When c-boron nitride (+1% isotropic strain within the (110) plane) is calculated with mBJ, the conduction-band effective mass is 0.40 mₑ.

When ordered AlP₀.₅As₀.₅ (No. 156) (-1.2% isotropic strain within the (112̄0) plane) is calculated with PBE, the conduction-band effective mass is 0.33 mₑ.

We ran LDA on wurtzite cadmium selenide (at 4 GPa) and found that its conduction-band effective mass is 0.06 mₑ. As measured, CdSe (wurtzite, P63mc) at ambient pressure has an electron mass of 0.13 m_e (300 K).

When B3NP2 (Imm2) is calculated with PBEsol, the conduction-band effective mass is 0.38 mₑ.

When pyrite-type magnesium ditelluride is calculated with LAK, the conduction-band effective mass is 0.64 mₑ.

When zinc-blende boron phosphide (No. 216) is calculated with LDA, the conduction-band effective mass is 0.31 mₑ. Measurements on it find an electron mass of 0.67 m_e (zincblende, 300 K).

We ran PBEsol on AlB₂N₃ (No. 119) (-0.8% isotropic strain within the (001) plane) and found that its conduction-band effective mass is 0.43 mₑ.

We ran PBEsol on chalcopyrite lithium aluminum telluride and found that its conduction-band effective mass is 0.38 mₑ.

When AlBP₂ (No. 156) (+1% isotropic strain within the (112̄0) plane) is calculated with PBE, the conduction-band effective mass is 0.29 mₑ.

We ran r2SCAN on Ruddlesden-Popper strontium orthotitanate (No. 139) (remark: doubtful) and found that its conduction-band effective mass is 0.65 mₑ.

We ran PBE on Al₃PAs₂ (No. 119) (remark: doubtful) and found that its conduction-band effective mass is 0.32 mₑ.

When GaB2N2P (P3m1) is calculated with PBEsol, the conduction-band effective mass is 0.40 mₑ.